With RPBE//rev-vdW-DF2, we obtain for AlH2 adsorbed on the Cu (111) facet (remark: the same calculation in rev-vdW-DF2 missed its lab check; some starts fell apart, so it may be short-lived) an E_f relative to Al(s) and H2(g) of 0.11 eV.
With HISS, we obtain for interstitial O2 in amorphous Ga-Zn-O (Ga:Zn = 1:2) (at a site beside a void where it rests at charge 0 as a triplet O2 molecule, with O bonded to no metal, and O bonded to no metal, Fermi level at the conduction band minimum, against O2 gas) (remark: a learned potential made the glass; not checked against measurements, and a related check on crystals missed; without dispersion; one site in one model; includes a lasting rearrangement of the glass) a ΔEf (charge -1) of -0.92 eV and a ΔEf (charge -2) of -1.80 eV.
With r2SCAN+rVV10//rev-vdW-DF2, we obtain for CH2C(C)O adsorbed on the Ru (0001) facet (remark: the same calculation in rev-vdW-DF2 missed its lab check) an E_form (ref. CH4(g), H2O(g), H2(g)) of 3.40 eV.
Calculations on substitutional F at the O site in low-density amorphous InGaZnO4 (ρ = 4.75 g/cm³) (mean over sites, Fermi level at the conduction band minimum, against ½F2 and ½O2) with DFT-HSE06 (remark: a learned potential made the glass; not checked against measurements; some of its traps are shallow in r2SCAN, and may ionise in a larger cell) yield a ΔEf (charge -1) of -0.04 eV.
With optB88-vdW//rev-vdW-DF2, we obtain for CCHCHCHO adsorbed on the W (110) facet (remark: the same calculation in rev-vdW-DF2 missed its lab check) an E_form (ref. CH4(g), H2O(g), H2(g)) of 2.29 eV.
Calculations on PO adsorption on Si-terminated MnP-type RhSi(011), axes ordered b < a < c with optB88-vdW//rev-vdW-DF2 (remark: the same calculation in rev-vdW-DF2 missed its lab check) yield an E_form (ref. H2O(g), PH3(g), H2(g)) of -1.58 eV.
With RPBE//rev-vdW-DF2, we obtain for Mo(CH3NCH2)(N(CH3)2)* on Mo(321) (remark: the same calculation in rev-vdW-DF2 missed its lab check) an E_form using solid Mo and CH4, NH3 and H2 gases as references of 3.62 eV.
Calculations on interstitial O in amorphous In2O3 (at a site where it rests at charge 0 as a peroxide ion, with O bonded to In at 2.17 Å, In at 2.46 Å, In at 2.46 Å, and O bonded to In at 2.12 Å, In at 2.22 Å, Fermi level at the conduction band minimum, against ½O2) with DFT-r2SCAN (remark: a learned potential made the glass; not checked against measurements, and a related check on crystals missed; a single hole may be bound too weakly; one site in one model; includes a lasting rearrangement of the glass) yield a ΔEf (charge -1) of 0.57 eV.
With DFT-HSE06, we obtain for N on O's site in amorphous In-Ga oxide (In:Ga = 1:5) (at an O site originally bonded to Ga at 1.91 Å, Ga at 2.06 Å, Ga at 2.07 Å, In at 2.33 Å, Fermi level at the conduction band minimum, against ½N2 and ½O2) (remark: a learned potential made the glass; not checked against measurements, and a related check on crystals missed; a single hole may be bound too weakly; one site in one model) a ΔEf (charge 0) of 4.95 eV.
Calculations on atomic O adsorbed on Ir(111) precovered with 1.9 (MeCp) per nm² (1.61 nm² cell) with RPBE//rev-vdW-DF2 (remark: the same calculation in rev-vdW-DF2 missed its lab check on clean surfaces) yield a formation energy relative to H2O(g) and H2(g) of 0.95 eV.
With DFT-r2SCAN, we obtain for oxygen vacancy near the a-HfO2/a-InGaZnO4 interface (6.5 Å into the amorphous InGaZnO4 from interface 2, at a site bonded to 1 Ga + 1 In + 1 Zn, Fermi level at the VBM of amorphous InGaZnO4, against O2 molecules) (remark: one site in one model; a nearby site is lower; a lower state of another sort isn't counted; a lower structure may be missing; not checked against measurements) a ΔEf, charge state +2 of 1.74 eV.
Calculations on the N-for-O substitution in amorphous In-Zn oxide with 1 In to every 1 Zn (at an O site originally bonded to Zn at 1.96 Å, In at 2.09 Å, In at 2.14 Å, Zn at 2.22 Å, Fermi level at the conduction band minimum, against ½N2 and ½O2) with DFT-r2SCAN (remark: a learned potential made the glass; not checked against measurements, and a related check on crystals missed; a single hole may be bound too weakly; one site in one model) yield a ΔEf (charge 0) of 4.51 eV.
Calculations on Co(CH2CHCH2) on the Co/Si-terminated (100) surface of CoSi with r2SCAN+rVV10//rev-vdW-DF2 (remark: the same calculation in rev-vdW-DF2 missed its lab check; the slab's lower magnetic state isn't used) yield an E_form (ref. Co(s), CH4(g), H2(g)) of 2.79 eV.
Calculations on N on O's site in amorphous In-Ga-Zn oxide (In:Ga:Zn = 1:1:4) (at an O site originally bonded to Zn at 1.94 Å, Zn at 1.99 Å, Zn at 2.01 Å, Zn at 2.02 Å, Fermi level at the conduction band minimum, against ½N2 and ½O2) with DFT-HSE06 (remark: a learned potential made the glass; not checked against measurements, and a related check on crystals missed; one site in one model; may include the glass's own relaxation) yield a ΔEf (charge -1) of 3.80 eV.
Calculations on a peroxide O-O bond arising from self-trapping of holes (net charge +2) in amorphous In-Ga-Zn-O with [In]:[Ga]:[Zn] = 1:4:1 (on atoms within a few Å of an O site at the top of the valence band, originally bonded to Ga at 1.84 Å, Zn at 2.04 Å, Ga at 2.18 Å, In at 2.27 Å, Fermi level at the conduction band minimum, against the perfect film) with DD-PBE0 (remark: a learned potential made the glass; not checked against measurements, and a related check on crystals missed; one site in one model; includes a lasting rearrangement of the glass) yield a ΔEf (charge +2) of 4.65 eV.
Calculations on adsorbed H atom on O-precovered Rh(211), O precoverage 7.5 × 10¹⁴ cm⁻² (1.07 nm² cell) with rev-vdW-DF2 (remark: this method missed its lab check on clean surfaces) yield a formation energy referenced to gas-phase H2 of -0.33 eV and a coverage-induced change in adsorption energy from the clean surface (positive if weaker) of 0.23 eV.